When the second intermediate in the aqueous cleavage of the Si-N bond of Si(CH3)(OH)2-NHSiH3 (a cluster model of SiCN) by F⁻ with NH4⁺ (3 further explicit waters, etchant at 1 mol/L, its parts already together, associative path; at this point: adduct) is calculated with B3LYP-D4/C-PCM, the Si-N bond distance (bond to the leaving group) is 2.079 Å, the new Si–F bond length is 1.718 Å and the ∠(new ligand–central atom–leaving group) is 175 deg.
We ran B3LYP-D4/C-PCM on the fourth intermediate in the aqueous cleavage of the Si-N bond of Si(NHSiH3)F2-NHSiH3 (a cluster model of silicon nitride) by HF with HCl (3 further explicit waters, etchant at 1 mol/L, its parts already together, associative path; at this point: adduct) and found that its Si-N bond distance (bond to the leaving group) is 1.933 Å, its new Si–O bond length is 1.824 Å and its ∠(new ligand–central atom–leaving group) is 88 deg.